Simulation summary

HSE06 run on Y2Au3Zn4Al (#21), Cd incorporated on the Au sublattice (Cd_Au) (8-fold site), 1 of 9 replaced finished: density of states within about 0.4 eV of the Fermi level = 0.389 states/eV per atom
PBEsol run on ScSeS (P21), (100) surface, 11.0 Å film (remark: doubtful: the cell's symmetry or starting geometry may have kept it from a lower structure) finished: work function = 4.38 eV
PET-MAD-S 1.6 (machine-learned potential) run on InGaAlB2Sb5 (#8) finished: energy of formation = 0.12 eV/atom
r2SCAN+D4 run on K2HgCl4 (C2/m), (010) surface, 10.4 Å film (remark: doubtful: it includes the strain energy of another functional's geometry) finished: surface energy = 0.18 J/m2
HSE06 run on (110)-oriented Co4NiAl5 surface (#123), t_film = 4.0 Å finished: calculated band gap = 0.00 eV
r²SCAN run on (001)-oriented MnAu5Cu6 surface (#71), t_film = 17.8 Å finished: net moment = 0.36 μB/atom
WC run on TiSe5 (#63), Te incorporated on the Se sublattice (Te_Se) (3-fold site), Te doping level: 5% finished: calculated gap between filled and empty levels = 0.000 eV
B3PW91 run on Ba6ZrO8 (#225) finished: volume = 20.8 Å³/atom
SevenNet-0 (machine-learned potential) run on CaScInO4 (#36) finished: energy of formation = -2.71 eV/atom
r²SCAN run on Zr3Nb3C2N4 (#99), neutral Zr vacancy (V_Zr) (site 3 of 3), 48-atom simulation cell finished: density of states within about 0.4 eV of the Fermi level = 0.308 states/eV per atom
r2SCAN+D3(BJ) run on (11-20)-oriented CaAlAsO surface (#186), t_film = 5.8 Å finished: surface energy = 1.11 J/m2
PET-OMat-S (machine-learned potential) run on SrCoGe2 (R-3m), (11-20) surface, 8.0 Å film finished: surface energy = 0.79 J/m2